Crystal & System & Method & Remark & ZPE correction to the sublimation energy [kJ mol⁻¹] \\
\hline
solid Mn(C5H5)(C3F4)(CO)2 (C3F4 has SMILES FC(F)=C=C(F)F) & molecular crystal, sp. gr. P-1, Z(primitive) = 2 & rev-vdW-DF2 & this method missed its lab check on differences between like compounds & -3.2 \\
sublimation 1/2 Fe2(C4H14NSi2)4(s) → FeC8H28N2Si4(g) (C4H14NSi2 has SMILES C[SiH](C)[N-][SiH](C)C) & crystalline molecular solid, P-1 symmetry, primitive-cell Z = 1 & rev-vdW-DF2 & this method missed its lab check on differences between like compounds; the crystal's bond lengths may be wrong, to judge by measurements & -9.4 \\
solid C3H6NSb (SMILES [CH3][Sb]([CH3])[C]#N) & molecular crystal, sp. gr. C2/c, Z(primitive) = 4 & rev-vdW-DF2 & this method missed its lab check on differences between like compounds & -2.6 \\
conversion 2 BiF5 (solid) → Bi2F10 (gas) & chain structure, space group I4/m, 1 formula unit per primitive cell & rev-vdW-DF2 & this method missed its lab check on differences between like compounds; the crystal's bond lengths may be wrong, to judge by measurements & -1.5 \\
solid Mo(C5H8N2)(CO)5 (C5H8N2 has SMILES Cn1[c-][n+](C)cc1) & molecular crystal, space group Cc, 4 formula units per primitive cell, hypothetical packing copied from the Cr analogue & rev-vdW-DF2 & this method missed its lab check on differences between like compounds & -5.0 \\